Computed values

crystal & case & theory & remark & defect level above the Al$_{0.25}$Ga$_{0.75}$N VBM for a change of charge from +3 to +2 with atoms frozen in the initial-state geometry [eV] & lattice relaxation energy following the vertical +3 → +2 transition [eV] & defect level above the Al$_{0.25}$Ga$_{0.75}$N VBM for a change of charge from +2 to +3 with atoms frozen in the initial-state geometry [eV] & lattice relaxation energy following the vertical +2 → +3 transition [eV] & mass-weighted structural difference between the equilibrium geometries in charge states +3 and +2 [amu^½ Å] \\
\hline
N vacancy close to the Al$_{0.25}$Ga$_{0.75}$N(0001)/Al$_{2}$O$_{3}$ interface & depth 6.1 Å in Al$_{0.25}$Ga$_{0.75}$N, interface 2 = N-polar (000$\bar{1}$) Al$_{0.25}$Ga$_{0.75}$N meeting Al$_{2}$O$_{3}$, 1 Al + 3 Ga nearest neighbours & HSE06 & one site in one model; a metastable level; this method missed its lab check & 1.62 & 1.02 & -0.34 & 0.94 & 3.7 \\